First-principles data

Within r²SCAN, the bound S–vacancy pair, with the vacancy on the Si site, in vanadium disilicide (space group P6222, #180) (5 V and 7 Si around the sulfur atom) is found to have a lowest of the three local vibrational mode energies of S (host atoms fixed) of 33 meV, a S LVM energy (middle of 3 modes, fixed host) of 34 meV and a highest S vibrational frequency ħω in the rigid-lattice approximation of 38 meV.
S trapped at a vacancy in Al (space group Fm-3m) (S next to 9 Al) was studied in r²SCAN, where its lowest of the three local vibrational mode energies of S (host atoms fixed) equals 16 meV, its S LVM energy (middle of 3 modes, fixed host) equals 16 meV and its highest S vibrational frequency ħω in the rigid-lattice approximation equals 23 meV.